{"formula": "Mo5Ge3", "sg": "P6_3/mcm", "xc": "revPBE", "lattice parameter a [Å]": 7.479, "unit-cell edge length c [Å]": 5.162}